Computed values

With ωB97M-V//r2SCAN+rVV10, we obtain for H2 adsorbed on a full inhibitor layer of dichlorodimethylsilane (bound by SiMe2Cl2 + H* → SiC2H6Cl* + HCl; 2.8 per nm²) on a-SiO2 (4.1 OH/nm²) (slab cell with a surface area of 1.45 nm²) (remark: r2SCAN+rVV10 missed its lab check on layers' densities and losses; one patch of a glass that a learned potential made; the slab has a lower form) an E_ads of the molecule (negative = bound) of -0.09 eV.
With r2SCAN+rVV10, we obtain for the reaction O-H* + ZrCp(NMe2)3 → O-Zr(C5H5)(NMe2)2* + HNMe2 (ZrCp(NMe2)3 = (cyclopentadienyl)tris(dimethylamido)zirconium) at a full inhibitor layer of butanethiol (bound by BuSH + OH* → C4H9S* + H2O; 3.3 per nm²), less one molecule per cell, on a-HfO2 (6.7 OH/nm²) (slab cell with a surface area of 1.19 nm²) (remark: not checked against measurements; one patch of a glass that a learned potential made) a reaction energy before product desorption, relative to the separated reactants of -1.43 eV.
Calculations on the reaction Ru(tmm)(CO)3 → Ru(tmm)(CO)2* + CO* (Ru(tmm)(CO)3 = tricarbonyl(trimethylenemethane)ruthenium) on (110) face of tungsten with a half monolayer of atomic oxygen adsorbed in threefold hollow positions (2×1 periodicity) (1.13 nm² supercell, gas pressure 10 Pa) with transition-state theory on optB88-vdW//r2SCAN+rVV10 (remark: r2SCAN+rVV10 missed its lab check on sticking probabilities; a bond of the adsorbed molecule is much longer than in the gas; a lower path may exist; a lower, reacted state exists; the product can fall back, so it assumes a further step that takes 1 s; the saddle may be that of another motion) yield a base-10 logarithm of the per-site net rate in s⁻¹ at 150 °C, assuming no competing reactions of -4.3, a base-10 logarithm of the per-site net rate in s⁻¹ at 250 °C, assuming no competing reactions of -6.5, a base-10 logarithm of the per-site net rate in s⁻¹ at 350 °C, assuming no competing reactions of -7.9 and a base-10 logarithm of the per-site net rate in s⁻¹ at 450 °C, assuming no competing reactions of -8.9.
Calculations on the reaction Ta(NtBu)(NMe2)3 → C10H26N4Ta* + H* (by C-H scission; Ta(NtBu)(NMe2)3 = (tert-butylimido)tris(dimethylamido)tantalum) at a full inhibitor layer of aniline (bound by aniline → C6H6N* + ½ H2; 5.4 per nm²), less one molecule per cell, on bare Cu(111) (1.48 nm² cell) with optB88-vdW//r2SCAN+rVV10 (remark: not checked against measurements) yield a transition-state energy relative to the separated reactants of 1.05 eV, an activation barrier relative to the adsorbed state of 1.97 eV and a ΔE_TS, inhibited minus uninhibited surface, each at its best site of 1.66 eV.